Calculated properties

HCl-assisted H₂O₂ oxidation of the Si-Si bond of the Si model cluster SiH₂F-SiH₃ in aqueous solution, 1 mol dm⁻³ preassociated etchant, 3 further water molecules treated explicitly, oxidation in one elementary step by r2SCAN-D4/SMD//B3LYP-D4 (remark: this method missed its lab check; the change with temperature is unreliable) → log10 of the Eyring rate per bond in s⁻¹ (80 °C, 1 mol/L of preassociated etchant) 3.2
Ge–Si bond cleavage in GeH₂(SiH₃)-SiH₃ (a cluster model of SiGe) by F⁻ in aqueous solution, 6 additional explicit water molecules, 1 M etchant, direct pathway without adduct formation by ωB97M-V/C-PCM//B3LYP-D4 (remark: this method missed its lab check; the change with temperature is unreliable; rough, as its top isn't a saddle; ωB97M-V's barriers for Ge and SiGe are far above those from measured etch rates) → log10 of the Eyring rate per bond in s⁻¹ (80 °C, 1 mol/L of etchant) -13.0
Si-C bond cleavage of the Si(OH)₃-C₆H₅ cluster by the OH⁻ anion in aqueous solution (pristine or plasma-exposed low-k film model), explicit solvation by 3 further H2O, 1 mol dm⁻³ etchant, by an associative mechanism by ωB97M-V/C-PCM//B3LYP-D4 (remark: this method missed its lab check; the change with temperature is unreliable; B3LYP-D4 and ωB97M-V disagree, so the saddle may be misplaced) → log10 of the Eyring rate per bond in s⁻¹ (80 °C, 1 mol/L of etchant) -3.7
reaction of Si(OH)F₂-OH with HF and H₃PO₄ in water that cleaves its Si-O bond, explicit solvation by 3 extra waters, 1 molar etchant in preassociated form, associative channel by PBE0-D3(BJ)/SMD//B3LYP-D4 (remark: this method missed its lab check; the change with temperature is unreliable) → log10 of the Eyring rate per bond in s⁻¹ (80 °C, 1 mol/L of preassociated etchant) 6.1, log10 of the Eyring rate per bond in s⁻¹ (160 °C, 1 mol/L of preassociated etchant) 5.5